Calculations on the (311) surface of cubic Zr4Os2N in Fd-3m with r²SCAN yield a surface energy per unit area of 2.37 J/m^2.
Calculations on the (010) surface of orthorhombic Na3Cd2Cl7 in Cmc21 with r²SCAN yield a surface energy per unit area of 0.26 J/m^2.
Calculations on the (103) surface of orthorhombic ZrNiIr in Imma (spin polarisation off) with r²SCAN yield a surface energy per unit area of 2.35 J/m^2.
Calculations on the (013) surface of monoclinic InSi3C3N in Pm with r²SCAN (remark: may be polar) yield a surface energy per unit area of 2.20 J/m^2.
Calculations on the (013) surface of orthorhombic MgSnAsP in I212121 with r²SCAN yield a surface energy per unit area of 0.78 J/m^2.
With r²SCAN, we obtain for the (110) surface of cubic Mn3Sn in Fm-3m a surface energy per unit area of 0.99 J/m^2.
Calculations on the (201) surface of orthorhombic NbRuB in Pmma with r²SCAN yield a surface energy per unit area of 2.99 J/m^2.
With GGA-PBEsol, we obtain for the (20-1) surface of Zr4Zn2O in C2/m a surface energy per unit area of 1.67 J/m^2.
With r²SCAN, we obtain for the (130) surface of orthorhombic La2InN in Cmcm a surface energy per unit area of 0.81 J/m^2.
With r²SCAN, we obtain for the (120) surface of MgZnTeSe in Pca21 a surface energy per unit area of 0.36 J/m^2.
Calculations on the (112) surface of cyclododecasulfur (sulfur) with r²SCAN+rVV10 yield a surface energy per unit area of 0.14 J/m^2.
With r²SCAN+rVV10, we obtain for the (101) surface of monoclinic Bi3Te2Se2 in C2/m a surface energy per unit area of 0.35 J/m^2.